{"compound": "Ge", "system": "titanium substitutional", "method": "DD-RSH-CAM", "d_min(Ti–Ge), q = 0 [angstrom]": 2.46, "displacement of Ti from the lattice site in charge state 0 [angstrom]": 0.90, "d_min(Ti–Ge), q = -1 [angstrom]": 2.57, "displacement of Ti from the lattice site in charge state -1 [angstrom]": 2.19, "d_min(Ti–Ge), q = -2 [angstrom]": 2.58, "displacement of Ti from the lattice site in charge state -2 [angstrom]": 2.14}